DFT results

Ni7Pt3 (space group Amm2) was studied in PBEsol, where its density of states within about 0.2 eV of the Fermi energy equals 1.642 states/eV per atom, its spin polarization around the Fermi energy equals -56.61 % and its highest spin moment of any atom equals 0.705 μB. Within rSCAN, Fe4Co3PdB4 (space group Amm2) is found to have a net magnetization of 1.14 Bohr magnetons per atom. Within r2SCAN, Fe2Ba2O5 (space group P4/mmm) (remark: not the ground state) is found to have a D_calc of 6.035 g/cm3, a mean NN distance of 2.146 Å, a unit-cell edge length a of 3.964 Å, a c of 8.165 Å and a ⟨dNN⟩ (Fe site, 5-fold coordination) of 1.986 Å. Within rSCAN, VNa2AgSe4 (space group I-42m) (with the lattice vectors of KNa2VSe4) is found to have an effective mass of electrons of 0.68 mₑ.